r2SCAN gives MnGa in P21 a highest magnetic moment on any atom of 3.53 μB, a volume magnetization μ0M of 0.00 T, a magnitude of the spin polarisation P at the Fermi energy of 0.00 % and an energy of the lowest non-ferromagnetic order relative to the ferromagnetic state of -42 meV per magnetic atom. As measured, MnGa (L1_0, P4/mmm) has a saturation magnetisation of 0.78 T.
r2SCAN gives ZrMnSi in Pnma a highest magnetic moment on any atom of 3.23 μB, a volume magnetization μ0M of 0.00 T, a magnitude of the spin polarisation P at the Fermi energy of 0.00 % and an energy of the lowest non-ferromagnetic order relative to the ferromagnetic state of -71 meV per magnetic atom.